First-principles data

r2SCAN+rVV10//rev-vdW-DF2 gives the reaction 4 Cu(s) + Cu(hfac)2(g) → 5 CuF2(s) + 8 C(s) + 2 CO2(g) + 2 HF(g) (hfac: hexafluoroacetylacetonate) (remark: this method missed its lab check, putting depositions too far uphill) an electronic reaction energy of -7.94 eV, a reaction free energy with each gas at 1 bar (200 °C) of -9.89 eV, a reaction free energy with each gas at 1 bar (300 °C) of -10.25 eV and a reaction free energy with each gas at 1 bar (400 °C) of -10.61 eV.
r2SCAN-D4/SMD//B3LYP-D4 gives the aqueous cleavage of the Si-H bond of Si(GeH3)3-H (a cluster model of SiGe) by HF2⁻ with NH4⁺ (3 further explicit waters, etchant at 1 mol/L, its parts already together, associative path) (remark: this method missed its lab check; no saddle was found, so a constrained structure stands in for it) a Gibbs energy of the first transition state relative to the separated reactants (Si-F forms and H transfer, 25 °C) of 70.0 kJ/mol.
rev-vdW-DF2//r2SCAN+rVV10 gives a freestanding WSe2 monolayer with adsorbed Si2Cl6 (molecular adsorption, coverage 0.66 nm⁻²) (remark: not checked against measurements) an adsorption energy (negative if bound) of -0.44 eV.
r2SCAN on r2SCAN+rVV10 geometries predicts that an N atom (in C6H18AlN3; bonded to 2 C and Al; one of 2 alike) of reacted Al(NMe2)3 (turned into C6H18AlClN3 (with Cl from the slab, on Si)) on Si(100)-(2×1), with one Cl on each dimer atom (coverage 0.85 per nm²) (remark: other products may be lower) has a Bader charge of N (ground state) of -1.51 e, a Bader charge of N (with the core hole, counting its charge) of -1.30 e, an adsorbate's gain of Bader electrons with the core hole (which overstates the charge transfer) of 0.15 and a range of the initial-state N 1s shifts over the like atoms (highest less lowest) of 0.06 eV.
ωB97M-V//ωB97X-D3(BJ) gives the gas-phase oxidative-addition pathway from Pt(CH2CHCH2)2 + SiH4 to PtH(CH2CHCH2)2(SiH3) (remark: this method missed its lab check on activation energies) an activation enthalpy at 298 K (from separated reactants, singlet path) of 30.8 kJ/mol.
HSE06 gives a niobium-on-bismuth substitution (NbBi) in rhombohedral Bi2Se3 a distance from the Nb atom to its nearest neighbour, Se (charge +2) of 2.51 Å, a displacement of the Nb atom from the lattice site (charge +2) of 0.11 Å, a distance from the Nb atom to its nearest neighbour, Se (charge +1) of 2.57 Å and a displacement of the Nb atom from the lattice site (charge +1) of 0.17 Å.
r²SCAN gives an In atom (neighbours O at 2.01, 2.03, 2.05 and 2.12 Å; nearest metal In at 3.07 Å; 2.57 Å from the defect) at an O vacancy with one H 3.9 Å away (charge 0; as H on metal; the missing O was bonded to 1 In, 2 Ga and 1 Zn; the metals nearest to the vacant site are In at 2.0 Å, Zn at 2.3 Å, Zn at 2.4 Å, In at 2.6 Å and Zn at 3.5 Å) in low-density amorphous InGaZnO4 (5.24 g/cm³) (remark: not checked against measurements; a learned potential made the glass; it may ionize in a larger cell; this method's Ga and In couplings were 30 to 70% too small in two measured radicals; the isotropic part lacks core polarization; this form is never the stable one in HSE06) an isotropic ¹¹⁵In hyperfine coupling of 434 MHz, a principal ¹¹⁵In hyperfine value (smallest in size) of 428 MHz, a principal ¹¹⁵In hyperfine value (middle in size) of 429 MHz and a principal ¹¹⁵In hyperfine value (largest in size) of 444 MHz.
r2SCAN+rVV10 predicts that individual Y atom on a free-standing 1H-MoTe2 membrane with a single-atom Mo vacancy (adsorption site, 62-atom periodic sheet) has a highest filled level relative to the vacuum (on the atom's side) of -4.14 eV and a lowest empty level relative to the vacuum (on the atom's side) of -3.68 eV.
HSE06 on r2SCAN geometries predicts that an O atom (bonded to 1 Ga and 3 Zn; 2.91 Å from the defect) at an O vacancy with one H 2.6 Å away (charge -1; as H on metal; the missing O was bonded to 1 Ga and 2 Zn; the metals nearest to the vacant site are Zn at 1.4 Å, Zn at 1.5 Å, Zn at 1.8 Å, Ga at 2.5 Å and Zn at 2.9 Å) in amorphous gallium-zinc oxide (1:5 Ga:Zn) (remark: such values missed their lab check; a learned potential made the glass; it may ionize in a larger cell; metals trap two of the electrons, and in HSE06 such forms are almost never as stable as charge +1) has a quadrupole coupling C_Q of ¹⁷O of 2.20 MHz.
r²SCAN predicts that MgZnO2 (Pmc21) with Nb replacing 6.25% of the Mg atoms, i.e. 1.3×10²¹ Nb atoms per cm³ (ordered alloy, periodic dopants in charge state q = 0, undoped lattice parameters from r2SCAN, w/o SOC) (remark: the same calculation in HSE06 missed its lab check) has a theoretical change in the band gap on doping (between the host-like band edges) of -0.013 eV.
rev-vdW-DF2 predicts that Rh(100) with adsorbed cyclo-C(CH)CHCHCHCH has a net Bader charge on the adsorbate of -0.38 e, a work function change on adsorption (one adsorbate per 1.16 nm²) of -0.72 eV and a highest harmonic wavenumber of the adsorbate of 3054 cm-1.
r2SCAN+rVV10 gives a Cl atom (bonded to Ta, and to 2 W of the surface; one of 2 alike) of intact adsorbed TaCl5 on adsorbate-free W(110) (coverage 0.88 × 10¹⁴ cm⁻²) (remark: partly dissociated, with a bond stretched by over 18%; at best metastable, as a reacted form is lower) a bond length Cl-Ta of 2.81 Å, a shortest bond length Cl-W (to the surface) of 2.52 Å, a longest bond length Cl-W (to the surface) of 2.57 Å and a height above the adsorbate-free surface's top heavy atom of 2.2 Å.
RPBE ΔSCF on r2SCAN+rVV10 geometries predicts that a C atom (in a molecule with no bond to the surface; bonded to 2 H, C and Ga; one of 3 alike) of intact adsorbed GaEt3 on Ru(0001), with a full layer of H in fcc hollows (coverage 0.99 per nm²) (remark: not checked against measurements) has a core-level C 1s binding-energy shift (relative to C bonded to 2 H, C and Ga in gaseous GaEt3, after adding the adsorbate-free surface's work function) of -1.45 eV.
B2GP-PLYP-D3(BJ)//ωB97X-D3(BJ) gives the gas-phase dissociative electron attachment e⁻ + SeH(NHtBu) → SeH + NHtBu⁻ (remark: not checked against measurements) a thermochemical threshold energy at 0 K of 1.49 eV.
r²SCAN gives vacancy-mediated migration of cobalt in OsAl (Pm-3m, no. 221) (occupying the Al lattice site, associated with a missing Al atom) (remark: not checked against measurements; in the lowest pair an atom of Os has filled the Al vacancy and left its own site empty) a solute-vacancy binding energy (positive if they attract) of 0.13 eV.
HSE06 predicts that Cu on Hf's site in HfSiO4 (I41/amd) (charge -2, spin 1/2, about C2v symmetry, nucleus: O with 1 Si at 1.62 Å, 1 Cu at 2.06 Å and 1 Hf at 2.19 Å, 2.06 Å from the atom with the most spin, mean of 2 alike) has an isotropic ¹⁷O hyperfine coupling a of -45.5 MHz, an axial ¹⁷O hyperfine coupling b (A∥ = a + 2b) of -6.80 MHz, a quadrupole coupling eQVzz/h of ¹⁷O of 3.50 MHz, a field-gradient asymmetry η of 0.87, a net spin on the atom (in its Voronoi cell) of 0.037 electrons and a net s spin on the atom (in its PAW sphere) of 0.005 electrons.
DD-PBE0 on HSE06 geometries gives a zirconium-on-hafnium substitution neighboring a titanium-on-hafnium substitution (ZrHf–TiHf) in HfO2 (Pca21, no. 29) (-2 charge state, S = 1, near-C1 symmetry) (remark: the electron may be partly the host's own) a net spin on all the Hf atoms of 0.09 electrons, a net spin on all the O atoms of 0.26 electrons, a net spin on all the Ti atoms of 1.64 electrons and a net spin on all the Zr atoms of 0.01 electrons.
r2SCAN+rVV10 predicts that the band of the rock of NH2 bonded to Ga (one mode per cell) at the reacting site after the step N-H* + SiMe3(NMe2) → N-SiMe3* + HNMe2 on GaN(10-10), with one NH2 on each top Ga and one H on each top N (1.0 nm² cell) (remark: not checked against measurements; the product may have lower forms) has an infrared intensity (per cell, field normal to the surface) of 0.6 km/mol.
one-shot HSE06 on r2SCAN+rVV10 orbitals and geometries gives a free-standing (101) slab of tetragonal (P42/nmc) ZrO2 with 6 cation layers (indexed on a 3.6 × 3.6 × 5.2 Å cell, with 2 H2O taken up on each face, doped with 1 Ti for Zr per 45 Å² cell, dopants in the second cation layer) (remark: the same calculation in r2SCAN+rVV10 missed its lab check) a segregation energy from the film's middle (negative if favorable) of -0.158 eV per Ti.
r2SCAN+rVV10//rev-vdW-DF2 gives the reaction N2H4* → 2 NH2* on Mo(110) precovered with 2.7 N(CH3)2 per nm² (1.12 nm² cell) (remark: the same calculation in rev-vdW-DF2 missed its lab check on clean surfaces' barriers) an activation barrier from the adsorbed reactant of 0.25 eV, a reverse activation barrier from the separately adsorbed products of 3.39 eV and an energy of the transition state less that on the clean surface, both relative to the gas of 0.29 eV.
r²SCAN predicts that rutile GeO2 (P42/mnm) with Cl on 2.08% of the O sites (1.5×10²¹ cm⁻³) (periodic array of neutral dopants, at the undoped r2SCAN lattice, no spin-orbit coupling) (remark: not checked against measurements) has a Fermi level above the conduction band edge (undoped host with as many electrons in jellium) of 1.288 eV.
r2SCAN+rVV10 predicts that an isolated slab with 6 metal-atom layers built from bulk ferroelectric Pca21 ZrO2 in the (111) orientation (c as the polar axis, (1×2) cell, adsorbates: 2 OH⁻ (positive face) and 2 H⁺ (negative face), defects per 92 Å² cell: 2 La_Zr and 1 V_O, dopant site: outermost cation layer at the negative polar face) (remark: not checked against measurements; includes a lasting rearrangement of the host; sensitive to the arrangement of H) has a change on doping in the vacuum-level step (polarization's positive face minus polarization's negative face) of 0.56 eV.
ωB97X-D3(BJ) predicts that the gas-phase protolysis Cu(dmap)2 + N2H4 → Cu(NH2NH)(dmap) + Hdmap (Hdmap: 1-dimethylamino-2-propanol, dmap: 1-dimethylamino-2-propoxide) has a Cu-N distance (new bond in the first product) of 1.90 Å, a Cu-N Mayer bond order (new bond in the first product) of 1.19, a Hirshfeld charge on the Cu in the first product of 0.51 e, a H-O distance (new bond in the second product) of 0.97 Å and a H-O Mayer bond order (new bond in the second product) of 0.96.
TASK gives vacant N site near the boundary between Al2O3 and Al0.25Ga0.75N(0001) (6.1 Å into the Al0.25Ga0.75N from interface 2 (N-face (000-1) Al0.25Ga0.75N against Al2O3), site bonded to 4 Ga) (remark: one site in one model; a metastable level in HSE06; the same calculation in HSE06 missed its lab check) a transition level above valence band of Al0.25Ga0.75N (+2/+1) of 0.41 eV, a transition level above valence band of Al0.25Ga0.75N (+1/0) of 2.92 eV and a transition level above valence band of Al0.25Ga0.75N (0/-1) of 2.93 eV.
ωB97M-V//ωB97X-D3(BJ) predicts that the product complex of the gas-phase ligand exchange Hf(N(CH3)2)4 + AlH(CH3)2 → HfH(N(CH3)2)3 + Al(N(CH3)2)(CH3)2 (total electron spin 0) (remark: not checked against measurements) has an enthalpy at 298 K relative to the separated reactants of -168.0 kJ/mol.
PBEsol ΔSCF on HSE06 geometries predicts that a Zr atom (bonded to 6 O at 1.99 to 2.26 Å; 2.1 Å from the defect's centre; 4.1 Å into the orthorhombic Hf0.5Zr0.5O2 from the interface) at an O vacancy (charge 0; 5.9 Å into the orthorhombic Hf0.5Zr0.5O2 from the interface) in a stack of orthorhombic Hf0.5Zr0.5O2(100) slab supported on non-crystalline SiO2 (remark: atoms' shifts narrowly missed their lab check; one small model of the interface; the alloy is an ordered stand-in) has a core-level Zr 3d binding-energy shift (relative to the same atom without the defect) of -0.75 eV, an initial-state part of the Zr 3d shift (relative to the same atom without the defect) of -0.25 eV and a final-state (screening) part of the Zr 3d shift (relative to the same atom without the defect) of -0.50 eV.
GGA-PBEsol gives Sb/wurtzite ZnO(10-10) (single adatom, bare surface) (without surface reaction) (remark: the same calculation in r2SCAN+rVV10 missed its lab check) a binding energy against the free atom (positive if bound) of 1.85 eV.
BEEF-vdW on rev-vdW-DF2 geometries gives an ordered monolayer of the phosphonic acid C18H39O3P (R-PO(OH)2 → RPO3* + H2, R = octadecyl) on bare Ir(111) substrate (molecules packed at 4.49 per nm², 2 to a cell) (remark: not checked against measurements) a work function of the uncoated surface of 5.72 eV.
DD-PBE0 on HSE06 geometries predicts that a tantalum-on-zirconium substitution neighboring a germanium-on-zirconium substitution (TaZr–GeZr) in m-ZrO2 (charge 0, spin 1/2, about C1 symmetry, nucleus: Ta with 7 O at 1.96 to 2.25 Å, part of the defect, 3.89 Å from the atom with the most spin) (remark: transition-metal guests' couplings missed their lab check; this charge is never the stable one; the isotropic part lacks core polarization) has an axial ¹⁸¹Ta hyperfine coupling b (A∥ = a + 2b) of 0.81 MHz.
DD-PBE0 on HSE06 geometries gives a nitrogen-on-oxygen substitution neighboring a hafnium-on-yttrium substitution (NO–HfY) in cubic Y2O3 (charge -1, spin 1/2, on the Y site with 6 O at a mean 2.28 Å, about C1 symmetry, nucleus: Hf with 1 N at 2.03 Å and 5 O at 2.09 to 2.35 Å, part of the defect, 3.58 Å from the atom with the most spin) a net spin on the atom (in its Voronoi cell) of 0.004 electrons.
r²SCAN gives an O atom (bonded to 3 Ga and 1 Zn at 1.89 to 2.15 Å) in amorphous In-Ga-Zn oxide (In:Ga:Zn = 1:2:1) (defect-free, quenched sample 7) (remark: such values missed their lab check; a learned potential made the glass) a quadrupole coupling C_Q of ¹⁷O of 3.22 MHz and a field-gradient asymmetry η of 0.70.
r²SCAN predicts that an O atom (bonded to 4 Zn; 3.29 Å from the defect) at an O vacancy holding one H (charge +1; as H on metal; the missing O was bonded to 2 In and 2 Zn; nearest metals Zn at 1.9 Å, Zn at 2.2 Å, In at 2.4 Å, In at 2.4 Å and Zn at 3.1 Å) in amorphous indium-zinc oxide (1:3 In:Zn) (remark: not checked against measurements; a learned potential made the glass; without the cell's charged background, about 0.2 eV higher per unit of positive charge; with the core hole its sign may differ) has an initial-state O 1s binding-energy shift (relative to its element's mean in the defect-free film) of 0.13 eV and an initial-state O 1s binding-energy shift (relative to the same atom without the defect) of 0.06 eV.